First-principles data

Y$_2$MnIr$_3$ (P6$_3$/mmc, no. 194) by r2SCAN → nearest-neighbour Mn–Ir distance 2.61 Å, nearest-neighbour Y–Ir distance 3.02 Å
TiPt2Al2 (Pmmn) by r2SCAN → nearest-neighbour Pt–Al distance 2.55 Å, nearest-neighbour Ti–Pt distance 2.55 Å
LiTl$_4$Pa$_3$Se$_8$ (R$\bar{3}$m, no. 166) by r2SCAN+rVV10 → nearest-neighbour Pa–Se distance 2.86 Å, nearest-neighbour Li–Se distance 2.89 Å, nearest-neighbour Tl–Se distance 3.27 Å
Nb$_2$V$_3$Al (P6$_3$/mmc, no. 194) by r2SCAN → V–V nearest-neighbor distance 2.39 Å, nearest-neighbour V–Al distance 2.62 Å, nearest-neighbour Nb–Al distance 2.89 Å
LaScAg2 (P4/mmm) by r2SCAN → nearest-neighbour Sc–Ag distance 2.92 Å, nearest-neighbour La–Ag distance 3.35 Å
NaPbCu2Cl6 (P1) by r2SCAN+U+rVV10 → nearest-neighbour Cu–Cl distance 2.31 Å, nearest-neighbour Na–Cl distance 2.77 Å, nearest-neighbour Pb–Cl distance 2.89 Å
HfRh6Sn (P4/mmm) by r2SCAN → nearest-neighbour Hf–Rh distance 2.77 Å, Rh–Rh nearest-neighbor distance 2.77 Å, nearest-neighbour Rh–Sn distance 2.78 Å
K2AcNpTe4 (P2/m) by r2SCAN+rVV10 → nearest-neighbour Np–Te distance 3.20 Å, nearest-neighbour Ac–Te distance 3.31 Å, nearest-neighbour K–Te distance 3.48 Å
Pd$_8$Al$_{21}$ (I4$_1$/a, no. 88) by r2SCAN → nearest-neighbour Pd–Al distance 2.54 Å
TiTa$_2$Se$_6$ (C2/m, no. 12) by r2SCAN+rVV10 → nearest-neighbour Ta–Se distance 2.56 Å, nearest-neighbour Ti–Se distance 2.56 Å
LiSrAcS$_3$ (P2$_1$/m, no. 11) by r2SCAN+rVV10 → nearest-neighbour Li–S distance 2.36 Å, nearest-neighbour Ac–S distance 2.94 Å, nearest-neighbour Sr–S distance 3.07 Å
Mg6CuAg5 (Cmmm) by r2SCAN → nearest-neighbour Mg–Cu distance 2.77 Å, nearest-neighbour Mg–Ag distance 2.81 Å